At the r2SCAN level, a random alloy of GdAl₀.₃₇₅Sc₀.₆₂₅O₃ in Pnma shows a V/N of 11.7 Å³ per atom. At the r²SCAN+U level, Mg2V3O8 in C2/m shows a V/N of 10.5 Å³ per atom. According to r²SCAN+rVV10, a random alloy of ZnSnSb₁.₂₅As₀.₇₅ in I4̄2d has a V/N of 28.7 Å³ per atom. At the r²SCAN+rVV10 level, the barium copper silicide Ba₂Cu₂Si in R3̄m shows a V/N of 28.4 Å³ per atom.